Calculations on rhombohedral In3ScO6 (space group R3, No. 146) with r2SCAN+rVV10 yield a density of 6.50 g/cm³, an energy above competing phases of 33 meV/atom and a cohesive energy of 5.28 eV/atom.
With r2SCAN+rVV10, we obtain for orthorhombic Ag3AsSe4 (space group Pmn21, No. 31) a density of 6.03 g/cm³, an energy above competing phases of 39 meV/atom and a cohesive energy of 3.01 eV/atom.
With DFT-r2SCAN, we obtain for rhombohedral Cd5Te4S (space group R3m, No. 160) a density of 5.54 g/cm³, an energy above competing phases of 32 meV/atom and a cohesive energy of 2.32 eV/atom.
As measured, Hf3N4 (cubic (c-Hf3N4), I-43d) has a density of 13.06 g/cm³. Calculations on orthorhombic Hf3N4 (space group Pnma, No. 62) with r2SCAN+rVV10 yield a density of 12.32 g/cm³ and a cohesive energy of 7.49 eV/atom.
With DFT-r2SCAN, we obtain for orthorhombic CuNb2Si2 (space group Immm, No. 71) a density of 7.00 g/cm³, an energy above competing phases of 24 meV/atom, a cohesive energy of 5.77 eV/atom and a states at Fermi level of 0.42 per eV per atom.
Calculations on trigonal Co3Fe2Si (space group P-3m1, No. 164) with DFT-r2SCAN yield a density of 7.85 g/cm³, an energy above competing phases of 15 meV/atom, a cohesive energy of 5.03 eV/atom and a states at Fermi level of 0.22 per eV per atom.
With DFT-r2SCAN, we obtain for orthorhombic VCa3N3 (space group Cmcm, No. 63) a density of 3.20 g/cm³, an energy above competing phases of -38 meV/atom and a cohesive energy of 4.88 eV/atom.
Calculations on tetragonal V2TaC (space group I4/mmm, No. 139) with DFT-r2SCAN yield a density of 9.76 g/cm³, an energy above competing phases of 32 meV/atom, a cohesive energy of 6.69 eV/atom and a states at Fermi level of 0.60 per eV per atom.
Experimentally, FeTe2 (Pnnm) has a density of 8.094 g/cm³ (300 K) and a cohesive energy of 3.02 eV per atom (atomization enthalpy at 298 K, from formation enthalpy). With DFT-r2SCAN, we obtain for marcasite FeTe2 (space group Pnnm, No. 58) a density of 8.13 g/cm³, an energy above competing phases of 25 meV/atom and a cohesive energy of 3.13 eV/atom.
With DFT-r2SCAN, we obtain for chalcopyrite CaGeN2 a density of 4.42 g/cm³ and an energy above competing phases of 9 meV/atom.
With r2SCAN+rVV10, we obtain for MgPdBi (space group F-43m) a density of 8.47 g/cm³, an energy above competing phases of -24 meV/atom, a cohesive energy of 3.42 eV/atom and a states at Fermi level of 0.37 per eV per atom.
In experiments on ZnInGaO4 (R-3m), the density is 6.1 g/cm³ (single crystal, epitaxial film, X-ray reflectivity). Calculations on ZnInGaO4 (space group R3m) with r2SCAN+rVV10 yield a density of 6.45 g/cm³, an energy above competing phases of 24 meV/atom and a cohesive energy of 4.61 eV/atom.